DFT results

With DFT-LDA, we obtain for MgCd₃S₂Se₂ in Pm an E_f of -0.8 eV/atom. Calculations on Ga₂SSeTe in Cm with GGA-PBEsol yield a lowest optical-branch frequency at the BZ center (negative for an imaginary mode) of 45.64 cm⁻¹. Calculations on BaAgGa₃ in I4mm with PET-OMAD-S (machine-learned potential) (remark: without LO-TO splitting) yield a top zone-centre optical mode of 172 cm⁻¹. With HSE, we obtain for InGaB₂N₄ in I4̄2m (+0.8% uniaxial strain along [001]) a calculated E_gap of 3.2 eV. With vdW-DF3-opt2, we obtain for MgCdPd₃Si in R3m (-0.8% uniaxial strain along [1-100]) a density of states N(E) averaged over approximately E_F ± 0.2 eV of 0.215 states/eV per atom, an E_strained − E_unstrained of 0.537 meV atom⁻¹ and an applied uniaxial stress (σ > 0 for tension) of -1.190 GPa. With HSE, we obtain for Cr3Si-type Ta₃Pt a Poisson's ratio ν_H in the Hill approximation of 0.294, an isotropic aggregate V_P of 4.733 km s⁻¹, a shear sound speed (polycrystalline) of 2.558 km s⁻¹ and a Debye characteristic temperature from elastic data of 329.3 K. Calculations on Ca2PdSn in P4/mmm with rev-vdW-DF2 (remark: doubtful: it includes the strain energy of another functional's geometry) yield an E_f of -0.7 eV/atom. With MACE-MPA-0 (machine-learned potential), we obtain for AgBPbO4 in I-4 an E_f of -1.3 eV/atom. Calculations on Ta₈Ir in I4/mmm with HSE yield a calculated E_gap of 0.0 eV. With GGA-PBEsol, we obtain for SnSi₃CGe₃ in P3m1 a second-order elastic constant C33 of 211.4 GPa, a second-order elastic constant C44 of 45.14 GPa, a Poisson's ratio ν_H in the Hill approximation of 0.232, a theoretical Vickers hardness (H_v, empirical model) of 8.652 GPa, an isotropic aggregate V_P of 6.014 km s⁻¹ and a shear sound speed (polycrystalline) of 3.553 km s⁻¹. With DFT-LDA, we obtain for SnGeSi₂O₈ in Cmm2 an electron effective mass m* of 0.32 m_e. With DD-PBE0, we obtain for W₂STe₃ in Cm a calculated E_gap of 0.7 eV. Calculations on Au₂Ni₃ in I4/mmm (at 3 GPa) with r²SCAN yield a density of states N(E) averaged over approximately E_F ± 0.2 eV of 0.962 states/eV per atom, a spin polarization near the Fermi level of -64.41 % and a maximum site-projected spin moment of 0.697 μ_B. With HSE, we obtain for RbCO₃ in R3̄c (-2.4% biaxial strain in the (11-20) plane) (remark: doubtful: the average over energy may be far from the value at the Fermi level itself, and can even change the other way) a density of states N(E) averaged over approximately E_F ± 0.2 eV of 1.079 states/eV per atom. With SevenNet-l3i5 (machine-learned potential), we obtain for LaPdZn2 in R3m a volume of 21 Å³/atom. With r²SCAN, we obtain for BaCaBiF in P4/nmm an E_f of -2.2 eV/atom. With SevenNet-l3i5 (machine-learned potential), we obtain for TaNbAsP in Pc (+0.5% biaxial strain in the (010) plane) a volume of 17 Å³/atom. Calculations on In₅Al₂As₄P₃ in R3m (+4.5% shear strain between [1-100] and [0001]) with GGA-PBEsol yield a calculated E_gap of 0.2 eV. Calculations on Cs₂KRbAu₂P₂ in Pm with GGA-PBEsol yield a bulk modulus K of 21 GPa. Calculations on β1-Cu₃Al (+1.5% uniaxial strain along [111]) with GGA-PBEsol yield a volume of 12 Å³/atom. With PET-OMat-S (machine-learned potential), we obtain for YHfN₂ in R3̄m an E_f of -1.9 eV/atom. With DFT-LDA, we obtain for ScRhCu₂ in I4/mmm an E_f of -0.5 eV/atom. Calculations on ScAsS₄ in P1̄ with MACE-MPA-0+D3(BJ) (machine-learned potential) yield a bulk modulus K of 30 GPa. With r2SCAN+SOC, we obtain for BeSiB in F4̄3m (on the lattice of BeAlB) a density of states N(E) averaged over approximately E_F ± 0.2 eV of 0.342 states/eV per atom, an average Fermi velocity of 10.33 10⁵ m/s, a direction-averaged Drude plasma frequency of 10.05 eV and a directionally averaged resistivity–mean free path product of 5.405 10⁻¹⁶ Ω m².